DFT results

When the (11-20) surface of YH3 (P63cm) (ending in half a plane of H over 3 H) is calculated with r²SCAN, the calculated energy gap at the surface is 0.14 eV. When a (010)-oriented surface of orthorhombic CdSb2 (#33) (Cd-terminated, with Sb and Sb beneath) is calculated with r2SCAN+rVV10, the calculated energy gap at the surface is 0.92 eV. We ran r2SCAN+rVV10 on a (11-20)-oriented surface of rhombohedral CdK4Cl6 (#167) (terminated by 2 K, with 2 Cl beneath) and found that its calculated energy gap at the surface is 4.74 eV. We ran r²SCAN on the (0001) surface of SrTi(BO3)2 (R-3) (ending in half a plane of Sr over BO3) and found that its calculated energy gap at the surface is 3.28 eV. When a (001)-oriented surface of monoclinic Bi3AsTe3 (#11) (Te-terminated, with BiTe beneath) is calculated with r2SCAN+rVV10, the calculated energy gap at the surface is 0.26 eV. When a (10-11)-oriented surface of α-Fe2O3 (#167) (O-terminated, with Fe beneath) is calculated with r2SCAN+U, the calculated energy gap at the surface is 2.04 eV. We ran r²SCAN on the (001) surface of La2W2O9 (P-1) (ending in O over O and O) and found that its calculated energy gap at the surface is 3.47 eV. When the (10-1) surface of Sr2PtHfO6 (P21/c) (ending in 2 O over O) is calculated with r²SCAN, the calculated energy gap at the surface is 0.76 eV.